Calculated properties

Compound  Symmetry  System  Functional  Remark  Result  experimental value
HfGe2(001) surface  #38  -  r²SCAN  -  γ_surf 0.9 J/m²  -
Ir2Si  #10  -  r²SCAN  -  cell volume per atom 14 Å^3/atom  -
Bi2BeV2O9  #36  -  HSE06  -  computed band-gap energy 2.0 eV  -
La7Sc8ThO24  #1  -  r²SCAN  -  mass density 5.91 g/cc; energy relative to competing phases 83 meV atom⁻¹; atomization energy per atom 7.09 eV atom⁻¹  -
Pb2Ti5O12  #11  -  r2SCAN+U+rVV10  -  mass density 3.70 g/cc  -
MgRhCuSn(110) surface  #216  -  r²SCAN  on (110), next to Cu and Rh  r2SCAN energy of H2 fragments coadsorbed on neighboring sites -0.58 eV  -
Li2CaMgAl2N4  #2  -  HSE06  -  computed smallest direct gap 4.39 eV  -
hexagonal GdInO3  -  -  r²SCAN  -  compression modulus 154 GPa  -
UPt7Hg2  #12  -  r²SCAN  -  computed band-gap energy 0.0 eV  -
Zr2SeS3  Imm2  -  r2SCAN+rVV10  -  magnetization M 0.0 μB/atom  -
Cu2GeTeSe2  #9  -  r2SCAN+rVV10  -  shear modulus 29 GPa; modulus of elasticity 76 GPa  -
Nd8BiO4(AsO4)7  #1  -  HSE06  -  cell volume per atom 14 Å^3/atom  -
Fe3Ni4Al  I4/mmm  interstitial H  r²SCAN  -  H binding energy (one added atom) -0.17 eV; relaxation volume of one H interstitial 1.5 Å^3; difference in total cell magnetic moment (with minus without one interstitial H atom) -0.74 μ_B; decrease in total magnetic moment on adding one H atom 0.74 μ_B  -
HfMo6S14Br6Cl6  #166  -  r2SCAN+D4  -  cell volume per atom 26 Å^3/atom  -
Co16BeAl15  #65  -  r²SCAN  -  shear modulus 133 GPa; modulus of elasticity 317 GPa  -
Pb3Ru3O11  #201  neutral V_O center, O-rich  r²SCAN  -  E_form 0.0 eV  -
MnMoN2  #57  -  HSE06  -  computed band-gap energy 1.2 eV  -
BaCuAl3N4  P-1  -  HSE06  -  computed band-gap energy 2.9 eV  -
Cs2Rb6K6Si4Te3F24  #166  -  r²SCAN  -  magnetization M 0.0 μB/atom  -
CsAgZrS3  P21/m  (011) surface  r²SCAN  -  γ_surf 0.4 J/m²  -
Zn16Sn15O45(SeO3)  #146  -  r2SCANh  -  computed band-gap energy 2.3 eV  -
NiMnF8(100) surface  #44  -  r2SCAN+rVV10  a learned potential puts a cut that couldn't be used 0.11 J/m² lower  semilocal ionisation potential IP = E_vac − EV 9.96 eV; electron affinity (semilocal DFT) 9.12 eV  -
GdPS4  #142  -  PBEsol, at the ground state's structure  -  estimated energy of the trivalent cerium 5d state below the bottom of the conduction band 0.40 eV  -
TlAg3F6  P21/c  -  r2SCAN+rVV10  -  magnetization M 0.0 μB/atom  -
Mn2P  #62  -  r²SCAN  -  mass density 6.50 g/cc; energy relative to competing phases -52 meV atom⁻¹; atomization energy per atom 3.83 eV atom⁻¹; density of states at the Fermi energy 0.25 per eV per atom  Mn2P (P-62m): density = 6.33 g/cm³
Cu2Ti3O8  C2/m  -  r2SCAN+U+rVV10  -  shear modulus 68 GPa; modulus of elasticity 178 GPa  -
K3La2V3O12  #15  -  r²SCAN  -  enthalpy of formation -2.9 eV atom⁻¹  -
In15GeIrSi7O40  #1  -  r2SCANh  -  magnetization M 0.0 μB/atom  -
Sc37Si30S7  #38  -  r²SCAN  the magnetic order is undecided  maximum on-site magnetic moment 0.11 μ_B; μ0M 0.01 T; spin polarization ratio at the Fermi energy (absolute value) 1 %  -
ScFe2Sn  I4/mmm  (100) surface  r²SCAN  -  E_vac − EF 3.8 eV  -
Mn2Ti3SnO12  #65  -  r2SCAN+U  -  enthalpy of formation -2.6 eV atom⁻¹  -
KZnBe3AsTe3(11-20) surface  #156  -  r²SCAN  -  γ_surf 0.4 J/m²  -